First-principles data

Crystal & Case & Functional & Remark & NQCC C_Q for ¹⁷O [MHz] & η (EFG) \\
\hline
low-density amorphous InGaZnO4 (4.75 g/cm³) & O atom (bonded to 1 In, 1 Ga and 1 Zn; 3.47 Å from the defect) at interstitial H (charge -1; as H on metal; nearest metals In at 1.8 Å, Ga at 2.7 Å, Zn at 2.8 Å, Ga at 3.1 Å and In at 3.3 Å) & r²SCAN & such values missed their lab check; a learned potential made the glass; usually not the lowest form at this charge & 5.19 & 0.40 \\